Calculations on Al8PAs5Sb2 [No. 160] with PET-OMAD-S+D3(BJ) (machine-learned potential) yield an elastic constant C44 of 29.99 GPa, a Poisson's ratio (Hill average) of 0.291, a Vickers hardness (empirical estimate) of 5.005 GPa, a longitudinal speed of sound in a polycrystal of 5.399 km/s, a transverse speed of sound in a polycrystal of 2.933 km/s and an elastic Debye temperature of 341.1 K.
Calculations on Mg4LaAl3 [No. 123] with PET-MAD-S 1.6 (machine-learned potential) yield an elastic constant C44 of 33.37 GPa, a Poisson's ratio (Hill average) of 0.274, a longitudinal speed of sound in a polycrystal of 5.566 km/s, a transverse speed of sound in a polycrystal of 3.105 km/s and an elastic Debye temperature of 357.2 K.
Calculations on LaScZn4 [No. 191] with SevenNet-0 (machine-learned potential) yield an elastic constant C44 of 11.72 GPa, a Poisson's ratio (Hill average) of 0.382, a longitudinal speed of sound in a polycrystal of 3.655 km/s, a transverse speed of sound in a polycrystal of 1.600 km/s and an elastic Debye temperature of 197.6 K.
Calculations on Si5Sn [No. 156] with PET-OMAD-S (machine-learned potential) yield an elastic constant C44 of 32.63 GPa, a Poisson's ratio (Hill average) of 0.283, a Vickers hardness (empirical estimate) of 5.766 GPa, a longitudinal speed of sound in a polycrystal of 6.247 km/s, a transverse speed of sound in a polycrystal of 3.434 km/s and an elastic Debye temperature of 405.8 K.
Calculations on Li4BaP2 [No. 166] with SevenNet-0+D3(BJ) (machine-learned potential) yield an elastic constant C44 of 10.20 GPa, a Poisson's ratio (Hill average) of 0.273, a longitudinal speed of sound in a polycrystal of 4.631 km/s, a transverse speed of sound in a polycrystal of 2.588 km/s and an elastic Debye temperature of 324.9 K.
Calculations on ZnRh2Pt [I4/mmm] with MACE-MPA-0 (machine-learned potential) yield an elastic constant C44 of 116.6 GPa, a Poisson's ratio (Hill average) of 0.332, a longitudinal speed of sound in a polycrystal of 4.896 km/s, a transverse speed of sound in a polycrystal of 2.458 km/s and an elastic Debye temperature of 337.9 K.
With PET-OMAD-S (machine-learned potential), we obtain for Mg4Zn4S5Se3 [R3m] an elastic constant C44 of 15.98 GPa, a Poisson's ratio (Hill average) of 0.340, a longitudinal speed of sound in a polycrystal of 4.964 km/s, a transverse speed of sound in a polycrystal of 2.444 km/s and an elastic Debye temperature of 291.4 K.
With rigid-ion Morse (force field), we obtain for MgAl2SnO6 [No. 146] an elastic constant C44 of 79.56 GPa, a Poisson's ratio (Hill average) of 0.293, a longitudinal speed of sound in a polycrystal of 8.069 km/s, a transverse speed of sound in a polycrystal of 4.367 km/s and an elastic Debye temperature of 678.9 K.
Calculations on Zr4O2SbS [P-6m2] with SevenNet-0 (machine-learned potential) yield an elastic constant C44 of 38.87 GPa, a Poisson's ratio (Hill average) of 0.370, a longitudinal speed of sound in a polycrystal of 5.256 km/s, a transverse speed of sound in a polycrystal of 2.390 km/s and an elastic Debye temperature of 319.5 K.
With SevenNet-0 (machine-learned potential), we obtain for Mg3TaIr4 [No. 123] an elastic constant C44 of 51.01 GPa, a Poisson's ratio (Hill average) of 0.401, a longitudinal speed of sound in a polycrystal of 3.970 km/s, a transverse speed of sound in a polycrystal of 1.613 km/s and an elastic Debye temperature of 216.6 K.
Calculations on Zr2NbVN4 [P3m1] with DFT-PBEsol yield an elastic constant C44 of 107.1 GPa, a Poisson's ratio (Hill average) of 0.287, a longitudinal speed of sound in a polycrystal of 8.027 km/s, a transverse speed of sound in a polycrystal of 4.388 km/s and an elastic Debye temperature of 663.5 K.
Calculations on CdHg2Zn2Te5 [No. 160] with PET-MAD-S 1.6 (machine-learned potential) yield an elastic constant C44 of 15.15 GPa, a Poisson's ratio (Hill average) of 0.323, a longitudinal speed of sound in a polycrystal of 3.126 km/s, a transverse speed of sound in a polycrystal of 1.599 km/s and an elastic Debye temperature of 167.0 K.
Calculations on KRb4CuO2Se [P4/mmm] with MACE-MPA-0 (machine-learned potential) yield an elastic constant C44 of 9.20 GPa, a Poisson's ratio (Hill average) of 0.284, a longitudinal speed of sound in a polycrystal of 3.347 km/s, a transverse speed of sound in a polycrystal of 1.838 km/s and an elastic Debye temperature of 193.8 K.
Calculations on GaAl4Sb5 [No. 119] with PET-OMAD-S (machine-learned potential) yield an elastic constant C44 of 37.26 GPa, a Poisson's ratio (Hill average) of 0.248, a Vickers hardness (empirical estimate) of 4.316 GPa, a longitudinal speed of sound in a polycrystal of 4.356 km/s, a transverse speed of sound in a polycrystal of 2.520 km/s and an elastic Debye temperature of 271.0 K.
Calculations on CsNa2CuO2 [I4/mmm] with SevenNet-l3i5 (machine-learned potential) yield an elastic constant C44 of 2.77 GPa and a Poisson's ratio (Hill average) of 0.378.
With DFT-PBEsol, we obtain for Ag6TeO6 [No. 148] an elastic constant C44 of 23.95 GPa, a Poisson's ratio (Hill average) of 0.386, a longitudinal speed of sound in a polycrystal of 3.396 km/s, a transverse speed of sound in a polycrystal of 1.461 km/s and an elastic Debye temperature of 203.6 K.
Calculations on ZrMoSe4 [No. 187] with BEEF-vdW yield an elastic constant C44 of 2.56 GPa and a Poisson's ratio (Hill average) of 0.278.
With DFT-PBEsol, we obtain for In5P2AsSb2 [No. 160] an elastic constant C44 of 21.41 GPa, a Poisson's ratio (Hill average) of 0.304, a Vickers hardness (empirical estimate) of 3.551 GPa, a longitudinal speed of sound in a polycrystal of 3.944 km/s, a transverse speed of sound in a polycrystal of 2.092 km/s and an elastic Debye temperature of 225.3 K.
With MACE-MPA-0 (machine-learned potential), we obtain for Pd2Tl3 [No. 164] an elastic constant C44 of 12.92 GPa, a Poisson's ratio (Hill average) of 0.397, a longitudinal speed of sound in a polycrystal of 2.439 km/s, a transverse speed of sound in a polycrystal of 1.010 km/s and an elastic Debye temperature of 119.2 K.
Calculations on AlNbPt2 [P4/mmm] with PET-OMAD-S (machine-learned potential) yield an elastic constant C44 of 125.3 GPa, a Poisson's ratio (Hill average) of 0.325, a longitudinal speed of sound in a polycrystal of 4.820 km/s, a transverse speed of sound in a polycrystal of 2.454 km/s and an elastic Debye temperature of 332.2 K.
Calculations on TiCo3Al2 [No. 123] with PET-OMat-S (machine-learned potential) yield an elastic constant C44 of 104.9 GPa, a Poisson's ratio (Hill average) of 0.308, a longitudinal speed of sound in a polycrystal of 6.509 km/s, a transverse speed of sound in a polycrystal of 3.425 km/s and an elastic Debye temperature of 495.5 K.
With PET-MAD-S 1.6 (machine-learned potential), we obtain for CdZn4Te4S [No. 82] an elastic constant C44 of 30.72 GPa, a Poisson's ratio (Hill average) of 0.298, a longitudinal speed of sound in a polycrystal of 3.785 km/s, a transverse speed of sound in a polycrystal of 2.029 km/s and an elastic Debye temperature of 223.3 K.
Calculations on Zr2GaN [No. 194] with PET-OMAD-S (machine-learned potential) yield an elastic constant C44 of 96.18 GPa, a Poisson's ratio (Hill average) of 0.256, a longitudinal speed of sound in a polycrystal of 5.941 km/s, a transverse speed of sound in a polycrystal of 3.403 km/s and an elastic Debye temperature of 449.1 K.
Calculations on In2SnS [No. 122] with DFT-PBEsol yield an elastic constant C44 of 22.94 GPa, a Poisson's ratio (Hill average) of 0.332, a longitudinal speed of sound in a polycrystal of 3.511 km/s, a transverse speed of sound in a polycrystal of 1.761 km/s and an elastic Debye temperature of 188.1 K.
Calculations on FeCo2Pt [No. 123] with HISS (remark: doubtful: it relaxed to a cell whose proportions differ from the given one's by over 8%) yield an elastic constant C44 of 83.40 GPa and a largest spin moment on one atom of 3.504 μB.
With rev-vdW-DF2, we obtain for SiSb2Te4 [No. 166] an elastic constant C44 of 33.57 GPa and a Poisson's ratio (Hill average) of 0.212.
With PET-OMat-S (machine-learned potential), we obtain for SrMoAsO6 [No. 149] an elastic constant C44 of 36.88 GPa, a Poisson's ratio (Hill average) of 0.340, a longitudinal speed of sound in a polycrystal of 5.494 km/s, a transverse speed of sound in a polycrystal of 2.704 km/s and an elastic Debye temperature of 375.6 K.
With MACE-MPA-0 (machine-learned potential), we obtain for ZrNbRuN3 [No. 182] an elastic constant C44 of 83.21 GPa, a Poisson's ratio (Hill average) of 0.332, a longitudinal speed of sound in a polycrystal of 7.240 km/s, a transverse speed of sound in a polycrystal of 3.628 km/s and an elastic Debye temperature of 545.6 K.
With SevenNet-0 (machine-learned potential), we obtain for Hf2RhAu3 [No. 99] an elastic constant C44 of 34.69 GPa and a Poisson's ratio (Hill average) of 0.429.
With DFT-PBEsol, we obtain for Ca2Mg3Au [No. 166] an elastic constant C44 of 23.01 GPa, a Drude plasma energy (mean over directions) of 5.146 eV, a Drude plasma energy (in the basal plane) of 5.122 eV, a Drude plasma energy (along c) of 5.194 eV, a resistivity times mean free path, ρλ (mean over directions) of 12.96 10⁻¹⁶ Ω m² and a resistivity times mean free path, ρλ (in the basal plane) of 12.81 10⁻¹⁶ Ω m².
With MACE-MPA-0 (machine-learned potential), we obtain for TiAuAl [P-62m] an elastic constant C44 of 67.27 GPa, a Poisson's ratio (Hill average) of 0.337, a longitudinal speed of sound in a polycrystal of 4.771 km/s, a transverse speed of sound in a polycrystal of 2.365 km/s and an elastic Debye temperature of 308.9 K.
With rVV10, we obtain for Pt2Te3S [No. 164] an elastic constant C44 of 22.88 GPa, a highest zone-centre vibration of the computed cell of 259.5 cm⁻¹ and a Poisson's ratio (Hill average) of 0.276.